{"compound": "diamond cubic Si", "space_group": "Fd-3m", "system": "(110) surface, 7.7 Å film, hydrogen-capped", "method": "PBEsol", "IP [eV]": 4.73}
{"compound": "MoS2", "system": "As substituting for S in a sheet, 1 in 24", "method": "optB88-vdW", "work function φ [eV]": 6.04}
{"compound": "rhombohedral double perovskite Ba2BiTaO6", "system": "point defect K_{Ba}, 1 of 6 replaced", "method": "PBEsol", "remark": "doubtful", "net spin magnetization integrated over the cell [Bohr magnetons]": 0.303, "maximum local spin moment [Bohr magnetons]": 0.022}
{"compound": "orthorhombic NaAlAsI", "space_group": "Fmmm", "method": "HSE06@PBE", "theoretical VBM–CBM gap [eV]": 1.84}
{"compound": "rhombohedral CSi7", "space_group": "R3", "system": "point defect Al_{Si} (site 2 of 3), 1 of 28 replaced", "method": "GFN1-xTB (tight binding)", "density of states N(E) averaged over approximately EF ± 0.4 eV [states/eV per atom]": 0.248}
{"compound": "hcp Tl", "system": "point defect Sn_{Tl}, (0001)-oriented, in-plane biaxial strain of -1%, 1 of 36 sites doped", "method": "PBE", "unit cell dimension a [Å]": 3.581, "c-axis lattice parameter [Å]": 5.620, "doped-site bond distance d_avg, averaged over the 12 nearest neighbours [Å]": 3.502, "volume change per atom [%]": -0.255}
{"compound": "tetragonal SnSi4C5", "space_group": "I-4m2", "method": "PBEsol", "theoretical width of the largest electronic gap close to EF [eV]": 1.030, "theoretical highest occupied to lowest unoccupied eigenvalue gap [eV]": 1.030}
{"compound": "cubic BaSrScTaO6", "space_group": "F-43m", "system": "point defect Pb_{Sc}, 1 of 4 replaced", "method": "PW91", "remark": "doubtful", "net spin magnetization integrated over the cell [Bohr magnetons]": 0.407, "maximum local spin moment [Bohr magnetons]": 0.119}
{"compound": "monoclinic HfTi3O8", "space_group": "Pm", "method": "PBEsol", "atomic volume [Å³/atom]": 17.5}
{"compound": "trigonal SnPb3C2Ge2(11-20) slab", "space_group": "P3m1", "system": "4.1-Å-thick slab", "method": "PET-OMAD-S (machine-learned potential)", "surface formation energy [J/m^2]": 0.54}
{"compound": "orthorhombic LiMnRhO4", "space_group": "Imma", "method": "PBEsol", "unit cell dimension a [Å]": 5.714, "unit cell dimension b [Å]": 6.070, "c-axis lattice parameter [Å]": 8.173}
{"compound": "AuSn2In2", "space_group": "C2", "system": "Li substituting for Au (site 1 of 2), 1 in 6", "method": "r2SCAN", "substitutional energy [eV]": 0.34}
{"compound": "MoPt2", "system": "(001)-oriented slab, thickness t ≈ 12 Å", "method": "PBE", "density of states N(E) averaged over approximately EF ± 0.2 eV [states/eV per atom]": 0.833}
{"compound": "triclinic NaAgP4Bi2Se12", "space_group": "P1", "method": "optB88-vdW", "remark": "doubtful", "directionally averaged hole effective mass (harmonic mean) [m₀]": 3.447}
{"compound": "YScAl2N4", "space_group": "R-3m", "system": "O substituting for N (next to 3 Al and 3 Y), 1 in 16", "method": "MACE-MPA-0+D3(BJ) (machine-learned potential)", "substitutional energy [eV]": -2.83}
{"compound": "rhombohedral In2GaAlO6", "space_group": "R3", "system": "point defect Hg_{Al}, 1 of 4 replaced", "method": "vdW-DF-C09", "theoretical width of the largest electronic gap close to EF [eV]": 1.053, "theoretical highest occupied to lowest unoccupied eigenvalue gap [eV]": 0.000}
{"compound": "orthorhombic KNaLi2Te2(110) slab", "space_group": "Pmma", "system": "7.0-Å-thick slab", "method": "HSE06", "theoretical VBM–CBM gap [eV]": 2.50}
{"compound": "rhombohedral NiO", "space_group": "R-3m", "system": "point defect H_{i}^0, 28-site supercell, μ_O at the O-rich limit", "method": "PBE", "remark": "doubtful: it includes the strain energy of another functional's geometry", "defect formation enthalpy ΔHf [eV]": 2.00}
{"compound": "cubic NiCoAl(110) slab", "space_group": "F-43m", "system": "7.8-Å-thick slab", "method": "PBE", "mean nearest-neighbor separation [Å]": 2.320, "slab thickness between the outermost nuclei [Å]": 6.133, "minimum nearest-neighbour distance [Å]": 2.280}
{"compound": "rhombohedral InAl4Sb5", "space_group": "R3m", "method": "LDA", "directionally averaged hole effective mass (harmonic mean) [m₀]": 0.153}
{"compound": "Si3C", "space_group": "R3m", "system": "(11-20) surface, 16.5 Å film", "method": "PBEsol", "mean nearest-neighbor separation [Å]": 2.002, "slab thickness between the outermost nuclei [Å]": 16.56, "minimum nearest-neighbour distance [Å]": 1.821}
{"compound": "AgTaS3", "space_group": "Pnma", "system": "Ca substituting for Ag, 25% Ca", "method": "HSE06", "remark": "doubtful: the step to a band edge, which was taken from another method's bands, may not hold here", "theoretical highest occupied to lowest unoccupied eigenvalue gap [eV]": 0.000}
{"compound": "trigonal Ga2AlAs3(11-20) slab", "space_group": "P3m1", "system": "8.0-Å-thick slab", "method": "HSE06@PBE", "theoretical direct gap Eg,dir [eV]": 2.124}
{"compound": "Cs4Sb3AsP2", "space_group": "Cm", "method": "r2SCAN", "remark": "doubtful: it includes the strain energy of another functional's geometry", "ΔEf [eV per atom]": -0.51}